Calculated properties

Na2CdO2 (C2/c); G0W0 with spin-orbit coupling; computed band gap 2.8 eV
Al2Mo3O12 (Pbcn); DFT-HSE06; computed band gap 5.3 eV
Cd2HfSiO6 (P21/c, no. 14); DFT-HSE06; computed band gap 3.9 eV
Li2CoN (P6/mmm, no. 191); DFT-HSE06; computed band gap 0.7 eV
NaSr4YAlCm(BO3)6 (P1, no. 1); DFT-HSE06; computed band gap 6.4 eV
TaVB3 (Cmcm, no. 63); DFT-r2SCAN; computed band gap 0.0 eV
Sc4Hf6RuC8 (P2/m, no. 10); DFT-r2SCAN; computed band gap 0.0 eV
Cs2ThCl4F2 (C2/m, no. 12); DD-r2SCANH with spin-orbit coupling; computed band gap 8.6 eV
MgNiIr5CdB2 (P2/m, no. 10); DFT-HSE06; computed band gap 0.0 eV
Na3CaY3O7 (R3, no. 146); DFT-HSE06; computed band gap 5.9 eV
Hf3Be5Si (P-6m2, no. 187); DFT-r2SCAN; computed band gap 0.0 eV
Ti5C4O2 (C2/m); DFT-r2SCAN; computed band gap 0.0 eV
CsMgScSe2S (P21/m, no. 11); r2SCAN+rVV10; computed band gap 2.2 eV
La2Si2O7 (P21/m); DFT-r2SCAN; computed band gap 5.5 eV
ZnMn12Al7Si11O44(AsO4) (P1, no. 1); r2SCAN+U; computed band gap 3.7 eV
Bi5Se8 (F-43m, no. 216); r2SCAN+rVV10; computed band gap 0.0 eV
InGeAsO6 (P312, no. 149); DD-r2SCANH with spin-orbit coupling; computed band gap 5.2 eV
ZnSn3O7 (P-1, no. 2); HSEsol; computed band gap 3.0 eV
Mg2PI (Pna21); DFT-HSE06; computed band gap 3.0 eV
Bi2Sn2S5 (P-3m1, no. 164); HSE06+D3; computed band gap 0.6 eV
CdInF3 (P4/nmm, no. 129); DFT-HSE06; computed band gap 1.3 eV
LiHgAl3Si3O12 (P-1, no. 2); DFT-HSE06; computed band gap 4.2 eV
Ca3SbBO3 (P63/mmc, no. 194); DFT-r2SCAN; computed band gap 2.5 eV
Cu3AsS4 (P-43m, no. 215); HSE06+D3; computed band gap 1.2 eV [experiment: Cu3AsS4 (phase not stated): band gap 1.24 eV (298 K)]
Zn2FeRu(P2O7)2 (P-1, no. 2); r2SCAN+rVV10; computed band gap 1.2 eV
Ba29MoO32 (Cmmm); DFT-HSE06; computed band gap 3.0 eV
Ni2InSi2 (I4/mmm, no. 139); DFT-r2SCAN; computed band gap 0.0 eV
Na2BaCuGaSi3 (Pmn21, no. 31); DFT-HSE06; computed band gap 0.0 eV
K12BaY13BiS25 (P1, no. 1); DFT-HSE06; computed band gap 1.9 eV
BaHfSeS2 (Pnma, no. 62); DFT-r2SCAN; computed band gap 1.0 eV
Sc3Mg2B4F (P3m1, no. 156), nonmagnetic calculation; DFT-r2SCAN; computed band gap 0.0 eV
CuZn2GaTe4 (I-4); HSE06 with spin-orbit coupling; computed band gap 1.2 eV